Crystal  Symmetry  Functional  Remark  Result
HgCd₂S₃  Cc, No. 9  a thermal average over PBEsol's bands (fitted to HSE06's)  -  n-type conductivity effective mass from HSE06 bands 0.149 m₀
AgIn₂AsSe₂  I4̄m2, No. 119  HSE06  -  valence-band N_v*K* at the HSE06 level 0.7; HSE06 hole effective mass along the lightest direction 0.51 m₀; largest eigenvalue of the HSE06 hole effective mass tensor 0.82 m₀; minimum same-k energy spacing between the topmost valence band and the next near the valence band maximum in HSE06 0.09 eV; assured hole complexity factor calculated with the HSE06 hybrid functional 0.7; assured hole DOS mass m_dh calculated with the HSE06 hybrid functional 0.44 m₀
W₅Ge₃  I4/mcm, No. 140  r2SCAN  -  enthalpy of formation 0.39 eV/atom
θ-Al₂O₃  C2/m, No. 12  a photodiode's simulation (drift-diffusion, with HSE06's gap and AMSET on r2SCAN's bands)  for evenly absorbed light, since the calculation absorbs none  photodetector bandwidth 1.95 GHz; photodiode saturation current density 418.8 A/cm²
wurtzite MgSe(213̄0) surface  -  r2SCAN+rVV10  -  surface energy per unit area 0.61 J/m^2
chalcopyrite CuAlS₂  I4̄2d, No. 122  r2SCAN  -  highest principal lattice thermal conductivity (LTC) at room temperature from an r2SCAN phonon BTE calculation 7.07 W/mK
KVO₃  Pbcm, No. 57  r2SCAN+U  -  shear elastic modulus 11 GPa; elastic modulus 31 GPa
PbTi₂O₆  C2/m, No. 12  HSE06  -  volume per atom 11.9 Å^3/atom